DFT results

Formula & Symmetry & System & Method & Remark & Result \\
\hline
substitutional nitrogen impurity (N_O) in an amorphous oxide of In and Zn in the atomic ratio 1:1 & - & charge 0, with N bonded to Zn at 1.89 Å, Zn at 1.97 Å, In at 2.09 Å & r2SCAN & a learned potential made the glass & Bader charge on that N atom -1.07 e \\
a-SiO$_2$ with 4.1 surface OH sites per nm² & - & band of the symmetric N-C stretch of CH3 bonded to N (mixed with the rock of CH3 bonded to N; 2 modes per cell) at the reacting site before the step O-H* + O-Hf(C5H5)(NMe2)2* → (O)2Hf(C5H5)(NMe2)* + HNMe2 (earlier: HfCp(NMe2)3 binds at O-H and loses NMe2 as HNMe2), 1.5 nm² cell & r2SCAN+rVV10 & one small patch, and a learned potential made the glass & bond length averaged over the stretching bonds 1.461 angstrom; Cartesian harmonic force constant k coupling the two atoms along their bond 18.8 eV/Å²; fraction of the band's vibrational character from the assigned motion 46 % \\
isolated slab with 4 metal-atom layers built from bulk ferroelectric Pca21 ZrO$_2$ in the (100) orientation & - & polar axis c, bare & r2SCAN+rVV10 & this method missed its lab check; it may have no barrier to the lower form; only metastable & percentage change from bulk in the separation of cation layers 1 and 2 (labelled from the surface whose vacuum level is higher) -2.9 %; percentage change from bulk in the separation of cation layers 2 and 3 (labelled from the surface whose vacuum level is higher) 1.1 %; percentage change from bulk in the separation of cation layers 3 and 4 (labelled from the surface whose vacuum level is higher) 1.3 % \\
the reaction cyclo[CCCHCHCHCH]* + O* → cyclo[CCCCHCHCH]* + OH* on Mo(321) & - & - & rev-vdW-DF2 & not checked against measurements & reaction energy relative to isolated adsorbed species, without coadsorbate interactions 0.69 eV \\
YAl$_2$Si$_2$ & P$\bar{3}$m1, #164 & r2SCAN structure & r2SCAN + spin-orbit coupling & - & ρλ along the a axis at constant λ 12.5 ×10⁻¹⁶ Ω m²; ρλ along the c axis at constant λ 104 ×10⁻¹⁶ Ω m²; constant-mean-free-path ρλ (harmonic mean over the three principal axes) 17.6 ×10⁻¹⁶ Ω m² \\
gas-phase dissociative electron attachment e⁻ + Et2S2 → CH3CH2SSCH2CH2 + H⁻ & - & parent molecule: diethyl disulfide & CCSD(T)//ωB97X-D3(BJ) & not checked against measurements & reaction threshold energy from thermochemistry at 0 K 3.54 eV \\
gas-phase reaction Si(OiPr)4 + HF → SiF(OiPr)3 + iPrOH & - & - & ωB97M(2)//PBE0-D3(BJ) & not checked against measurements & enthalpy change of the reaction at 298 K -29.2 kJ/mol \\
a-InGaZnO$_4$ slab with 6.9 surface OH per nm² & - & reaction MoO2Cl2 → MoO2Cl* + Cl* at a full inhibitor layer of butanethiol (bound by BuSH + OH* → C4H9S* + H2O; 5.2 per nm²), less one molecule per cell,, 1.16 nm² cell, gas at 10 Pa & transition-state theory on rev-vdW-DF2//r2SCAN+rVV10 & not checked against measurements; from a constrained structure, not a true saddle; one patch of a glass that a learned potential made; the slab has a lower form; the top may be a constrained point on the way into the layer; with estimated vibrations & log10 of the rate constant from the adsorbed state in s⁻¹ at 400 °C 12.7 \\
gas-phase reaction Ge(NMe2)4 + HF → GeF(NMe2)3 + HNMe2 & - & - & transition-state theory on ωB97M-V//PBE0-D3(BJ) & not checked against measurements; the reactants first form a complex; the barrier from the reactants' complex may be much higher & log10(k$_{obs}$/s⁻¹) under pseudo-first-order conditions, 100 Pa co-reactant, 200 °C 2.9; log10(k$_{obs}$/s⁻¹) under pseudo-first-order conditions, 100 Pa co-reactant, 300 °C 2.9; log10(k$_{obs}$/s⁻¹) under pseudo-first-order conditions, 100 Pa co-reactant, 400 °C 2.9 \\
the aqueous cleavage of the Ge-Si bond of GeF3-SiH3 (a cluster model of SiGe) by F⁻ & - & 3 further explicit waters, etchant at 1 mol/L, associative path & DLPNO-CCSD(T)/CBS//B3LYP-D4 plus ωB97M-V/SMD solvation & this method missed its lab check; the change with temperature is unreliable; ωB97M-V's barriers for Ge and SiGe are far above those from measured etch rates & log10 of the Eyring rate constant per bond (s⁻¹) at 80 °C and 1 M etchant -14.5 \\
Si(001)-2×1 surface with a single subsurface P atom beneath the reactive site, otherwise clean & - & reaction SiH3* → SiH2* + H* (decomposition of an adsorbed fragment; the group's H moves to a surface Si atom that is three or more bonds from its site, and its Si atom bonds to a surface Si atom that is two bonds from its site) at the two atoms of one dimer (Si-SiH3 and Si-H), 2.36 nm² cell & r2SCAN+rVV10 & a bare dimer is flat rather than buckled in some state; its electronic state is in doubt & transition-state interatomic distance of the H–Si bond made in the reaction 1.65 angstrom; R(Si-Si) in the transition-state geometry, new bond 4.23 angstrom; TS bond length of the Si–H bond that is cleaved 1.96 angstrom; lower bound on ν‡ (imaginary mode, absolute value) 789 cm⁻¹ \\
Si-precovered Ru(0001) (11.8 Si per nm²) with adsorbed SiH$_4$ & - & 1.02 nm² cell & r2SCAN+rVV10//rev-vdW-DF2 & the same calculation in rev-vdW-DF2 missed its lab check on clean surfaces; an adsorbed state may be short-lived; the layer has a lower arrangement that the search missed & energy of adsorption (negative = exothermic) -0.25 eV \\